Calculated properties

Within r²SCAN, LaPtAl (Pbcm) is found to have an ε1 at 633 nm of -1.8 and an imaginary permittivity ε″ at 633 nm of 19.

Ni5SbAs (P4/mmm) was studied in r²SCAN, where its ε1 at 633 nm equals -2.0 and its imaginary permittivity ε″ at 633 nm equals 18.

Within r²SCAN, Ta2NbRh (Fm-3m) is found to have an ε1 at 633 nm of 17 and an imaginary permittivity ε″ at 633 nm of 55.

Mg2Rh4Zn3 (C2/m) was studied in r²SCAN, where its ε1 at 633 nm equals -9.1 and its imaginary permittivity ε″ at 633 nm equals 18.

Within r²SCAN, Ti5NbGa4 (P4/mmm) is found to have an ε1 at 633 nm of -2.0 and an imaginary permittivity ε″ at 633 nm of 24.

Y2Ni12P7 (P-3) was studied in r²SCAN, where its ε1 at 633 nm equals -1.0 and its imaginary permittivity ε″ at 633 nm equals 15.

Ba2Zn5In (Cmcm) was studied in r²SCAN, where its ε1 at 633 nm equals -8.6 and its imaginary permittivity ε″ at 633 nm equals 11.

SrNi5B2 (Immm) was studied in r²SCAN, where its ε1 at 633 nm equals -6.1 and its imaginary permittivity ε″ at 633 nm equals 23.

Au3Al (Immm) was studied in r²SCAN, where its ε1 at 633 nm equals -13 and its imaginary permittivity ε″ at 633 nm equals 16.

Within r²SCAN, LaIr2Sn2 (P21/m) is found to have an ε1 at 633 nm of -3.7 and an imaginary permittivity ε″ at 633 nm of 15.

Within r²SCAN, SrNi2Si3 (Cmcm) is found to have an ε1 at 633 nm of -1.2 and an imaginary permittivity ε″ at 633 nm of 21.

GaAlBi (P21/m) was studied in r²SCAN, where its ε1 at 633 nm equals -22 and its imaginary permittivity ε″ at 633 nm equals 26.

Within r²SCAN, La3Ag2Ga4 (C2/m) is found to have an ε1 at 633 nm of -3.1 and an imaginary permittivity ε″ at 633 nm of 23.

Within r²SCAN, Ca2Rh3GaSi4 (P-4m2) is found to have an ε1 at 633 nm of -8.7 and an imaginary permittivity ε″ at 633 nm of 11.

NbZn2 (P63/mmc) was studied in r²SCAN, where its ε1 at 633 nm equals -3.4 and its imaginary permittivity ε″ at 633 nm equals 20.

Within r²SCAN, LaCu3Zn2 (Cmmm) is found to have an ε1 at 633 nm of -11 and an imaginary permittivity ε″ at 633 nm of 9.3.

Within r²SCAN, TiCuGa (P-6m2) is found to have an ε1 at 633 nm of 2.0 and an imaginary permittivity ε″ at 633 nm of 18.

Hg2UCl5 (I4/mmm) was studied in r²SCAN+rVV10, where its ε1 at 633 nm equals 1.6 and its imaginary permittivity ε″ at 633 nm equals 0.19.

BaPtIn4 (Cmcm) was studied in r²SCAN, where its ε1 at 633 nm equals -14 and its imaginary permittivity ε″ at 633 nm equals 18.

TiIr6Al5 (Immm) was studied in r²SCAN, where its ε1 at 633 nm equals 6.6 and its imaginary permittivity ε″ at 633 nm equals 16.

Within r²SCAN, SrLaNi2 (Amm2) is found to have an ε1 at 633 nm of 0.05 and an imaginary permittivity ε″ at 633 nm of 17.

Within r²SCAN, MgPtIn4 (Cmcm) is found to have an ε1 at 633 nm of -16 and an imaginary permittivity ε″ at 633 nm of 32.

Within r²SCAN, BaAu (Pnma) is found to have an ε1 at 633 nm of -3.8 and an imaginary permittivity ε″ at 633 nm of 7.5.

Within r²SCAN, Ca4Mg2Zn3 (C2/m) is found to have an ε1 at 633 nm of -11 and an imaginary permittivity ε″ at 633 nm of 7.2.